Q: What does HSE06 on r²SCAN geometries give for Ga2O3 [C2/m, monoclinic] (β-gallia-type structure, axes b < c < a, β = 104°, in biaxial tension in (100), equal strains in the plane, free along its normal) (remark: not checked against measurements; in r2SCAN an instability sets in before the peak)?
A: The ideal biaxial strength (estimated at r2SCAN's peak strain) is 14.2 GPa.

Task: estimate the RPBE result for Ru [P63/mmc] (in biaxial tension in (0001), equal strains in the plane, free along its normal) (remark: not checked against measurements).
Answer: ideal biaxial strength (first peak of the true stress) 32.3 GPa and engineering biaxial strain at the peak stress 12 %

Task: estimate the HSE06 on r²SCAN geometries result for HfO2 [P2_1/c, monoclinic] (baddeleyite structure, axes a < b < c, β = 100°, in biaxial tension in (001), equal strains in the plane, free along its normal) (remark: not checked against measurements).
Answer: ideal biaxial strength (estimated at r2SCAN's peak strain) 18.2 GPa

Task: estimate the RPBE result for GaN [P63mc] (wurtzite structure, in biaxial tension in (0001), equal strains in the plane, free along its normal) (remark: not checked against measurements).
Answer: ideal biaxial strength (first peak of the true stress) 27.4 GPa and engineering biaxial strain at the peak stress 16 %

Task: estimate the HSE06 on r²SCAN geometries result for GaAs [F-43m, cubic] (in biaxial tension in (100), equal strains in the plane, free along its normal) (remark: not checked against measurements; a rough estimate, from a coarse k-mesh).
Answer: ideal biaxial strength (estimated at r2SCAN's peak strain) 12.0 GPa

Task: estimate the DFT (PBEsol) result for NbLiO3 [R3c, rhombohedral] (LiNbO3-type structure, in biaxial tension in (0001), equal strains in the plane, free along its normal) (remark: not checked against measurements; in r2SCAN an instability sets in before the peak).
Answer: ideal biaxial strength (first peak of the true stress) 10.7 GPa and engineering biaxial strain at the peak stress 9 %

Task: estimate the HSE06 on r²SCAN geometries result for TaLiO3 [R3c, rhombohedral] (LiNbO3-type structure, in biaxial tension in (10-10), equal strains in the plane, free along its normal) (remark: not checked against measurements; in r2SCAN an instability sets in before the peak).
Answer: ideal biaxial strength (estimated at r2SCAN's peak strain) 12.2 GPa

Task: estimate the r2SCAN meta-GGA result for C [Fd-3m] (in biaxial tension in (111), equal strains in the plane, free along its normal) (remark: not checked against measurements).
Answer: ideal biaxial strength (first peak of the true stress) 98.4 GPa, engineering biaxial strain at the peak stress 20 % and ratio of the ideal strength to the biaxial modulus 0.076

Task: estimate the r2SCAN meta-GGA result for Al2O3 [R-3c, rhombohedral] (corundum-type structure, in biaxial tension in (11-20), equal strains in the plane, free along its normal) (remark: not checked against measurements; in r2SCAN an instability sets in before the peak).
Answer: ideal biaxial strength (first peak of the true stress) 33.7 GPa, engineering biaxial strain at the peak stress 12 % and ratio of the ideal strength to the biaxial modulus 0.061

Q: What does RPBE give for W [Im-3m, cubic] (in biaxial tension in (100), equal strains in the plane, free along its normal) (remark: not checked against measurements)?
A: The ideal biaxial strength (first peak of the true stress) is 31.1 GPa and the engineering biaxial strain at the peak stress is 8.7 %.

Q: What does RPBE give for Al [Fm-3m] (in biaxial tension in (110), equal strains in the plane, free along its normal) (remark: not checked against measurements; in r2SCAN an instability sets in before the peak)?
A: The ideal biaxial strength (first peak of the true stress) is 10.7 GPa and the engineering biaxial strain at the peak stress is 20 %.

Task: estimate the DFT (PBEsol) result for InP [F-43m] (in biaxial tension in (100), equal strains in the plane, free along its normal) (remark: not checked against measurements).
Answer: ideal biaxial strength (first peak of the true stress) 8.72 GPa and engineering biaxial strain at the peak stress 18 %

Q: What does r2SCAN meta-GGA give for TiN [Fm-3m, cubic] (in biaxial tension in (111), equal strains in the plane, free along its normal) (remark: not checked against measurements; in r2SCAN an instability sets in before the peak)?
A: The ideal biaxial strength (first peak of the true stress) is 56.9 GPa, the engineering biaxial strain at the peak stress is 18 % and the ratio of the ideal strength to the biaxial modulus is 0.094.

Q: What does DFT (PBEsol) give for Ir [Fm-3m] (in biaxial tension in (100), equal strains in the plane, free along its normal) (remark: not checked against measurements; in r2SCAN an instability sets in before the peak)?
A: The ideal biaxial strength (first peak of the true stress) is 39.8 GPa and the engineering biaxial strain at the peak stress is 11.1 %.

Task: estimate the RPBE result for Mo [Im-3m] (in biaxial tension in (110), equal strains in the plane, free along its normal) (remark: not checked against measurements).
Answer: ideal biaxial strength (first peak of the true stress) 21.4 GPa and engineering biaxial strain at the peak stress 10 %

Task: estimate the r2SCAN meta-GGA result for Si3N4 [P6_3/m, hexagonal] (β-Si3N4-type structure, in biaxial tension in (0001), equal strains in the plane, free along its normal) (remark: not checked against measurements).
Answer: ideal biaxial strength (first peak of the true stress) 45.4 GPa, engineering biaxial strain at the peak stress 12.8 % and ratio of the ideal strength to the biaxial modulus 0.076